First-principles data

WC-type niobium(III) nitride (at 6 GPa) was studied in r2SCAN, where its relative volume variation equals -1.744 %.

tetragonal AGS (at 4 GPa) was studied in PBEsol, where its relative volume variation equals -4.806 %.

Within PBE, YSc2Al2N5 (R3m) (at 6 GPa) is found to have a relative volume variation of -2.791 %.

Within PBE, KLaSn2O6 (P4/mmm) (at 10 GPa) is found to have a relative volume variation of -5.894 %.

CdSnO2 (P4mm) (at 3 GPa) was studied in r²SCAN+rVV10, where its relative volume variation equals -6.575 %.

Within PBEsol, Ruddlesden–Popper KLaTiO4 (at 2.5 GPa) is found to have a relative volume variation of -2.276 %.

Within PBE, PdCo2RuGe2 (P-6m2) (at 20 GPa) is found to have a relative volume variation of -9.363 %.

ZrMoO5 (I4mm) (at 4 GPa) was studied in PBEsol, where its relative volume variation equals -3.130 %.

PtSnWSe6 (P3m1) (at 1 GPa) was studied in rev-vdW-DF2, where its relative volume variation equals -2.700 %.

Ni3Cu3Sn2 (R-3m) (at 10 GPa) was studied in PBE, where its relative volume variation equals -6.154 %.

Within PBE+D3(BJ), trigonal tellurium (P3_221) (at 1 GPa) is found to have a relative volume variation of -2.650 %.

Within LDA, BeAl (P-6m2) (at 4 GPa) is found to have a relative volume variation of -3.695 %.

Within PBEsol, TiWAl (P-6m2) (at 7.5 GPa) is found to have a relative volume variation of -3.972 %.

Within r2SCAN, CuBiTe2 (R-3m) (at 6 GPa) is found to have a relative volume variation of -8.281 %.

Within PBEsol, Pb2CoZnS4 (P4/mmm) (at 2 GPa) is found to have a relative volume variation of -4.084 %.

Within r2SCAN, Ta4NbVN6 (P-6) (at 7.5 GPa) is found to have a relative volume variation of -2.305 %.

ZrTi5 (P-6m2) (at 5 GPa) was studied in PBEsol, where its relative volume variation equals -3.974 %.

GaAl2PAs2 (P3m1) (at 2 GPa) was studied in PBEsol, where its relative volume variation equals -2.460 %.

InGa3Se2S2 (P3m1) (at 2 GPa) was studied in PBE+D3(BJ), where its relative volume variation equals -5.242 %.

Within PBE, HfWO5 (I4mm) (at 5 GPa) is found to have a relative volume variation of -3.795 %.

Within PBEsol, MgZnAsF (P3m1) (at 6 GPa) is found to have a relative volume variation of -10.04 %.

Within PBEsol, calcite CaCO3 (R-3c) (at 6 GPa) is found to have a relative volume variation of -6.537 %.

Within PBE+D3(BJ), B2NP (P-6m2) (at 4.5 GPa) is found to have a relative volume variation of -9.836 %.

Within rev-vdW-DF2, SbBP2 (P3m1) (at 1.5 GPa) is found to have a relative volume variation of -5.024 %.